DFT results

According to PBEsol+SOC, Sr2CaRuO6 (space group Fm-3m) (remark: not the ground state) has a magnetization M of 0.19 μB per atom. At the r2SCAN level, WMo2Co2 (space group I4mm) shows a magnetization M of 0.39 μB per atom. At the HSE06 level, a rhombohedral UPt(11$\bar{2}$0) slab (space group R$\bar{3}$m) (7.1 Å film) shows a magnetization M of 1.20 μB per atom. At the OFR2 level, orthorhombic iron monoboride (space group Pnma) shows a magnetization M of 0.58 μB per atom. Experimentally, it has a saturation moment per atom of 0.56 μB (FeB type, bulk magnetic measurements). According to PBEsol, TmNi2P2 (space group I4/mmm) has a magnetization M of 0.27 μB per atom. At the r2SCAN level, Cr2Fe5 (space group I4/mmm) shows a magnetization M of 1.67 μB per atom. At the PBEsol level, a tetragonal CaCoSb$_2$(101) slab (space group P4/nmm) (7.8 Å film) shows a magnetization M of 0.00 μB per atom. At the r2SCAN level, a monoclinic FeNi$_4$Al(100) slab (space group C2/m) (11.4 Å film) shows a magnetization M of 0.77 μB per atom. According to r2SCAN, the (100) surface of Ti3CoSi2 (space group Pnnm) (12.6 Å film) has a magnetization M of 0.17 μB per atom. At the sX-LDA level, cubic AgCo$_4$MnTe$_8$ (space group F$\bar{4}$3m) shows a magnetization M of 0.36 μB per atom. According to r2SCAN, tetragonal cerium fluorosulfide (space group P4/nmm) has a magnetization M of 0.33 μB per atom. At the r2SCAN level, tetragonal TiCo$_3$ (space group I4/mmm) (remark: doubtful) shows a magnetization M of 0.88 μB per atom. According to PBEsol, a monoclinic iron chromium sulfide(001) slab (space group C2/m) (15.3 Å film) (remark: doubtful) has a magnetization M of 0.29 μB per atom. At the HSE06 level, a rhombohedral Ba$_2$PtNi(11$\bar{2}$0) slab (space group R3m) (4.3 Å film) shows a magnetization M of 0.28 μB per atom. At the r2SCAN level, a tetragonal FeNi$_5$(110) slab (space group P4/mmm) (10.4 Å film) shows a magnetization M of 1.08 μB per atom. At the PBEsol level, the (111) surface of Fe2Rh6B (space group Fm-3m) (17.9 Å film) shows a magnetization M of 0.90 μB per atom.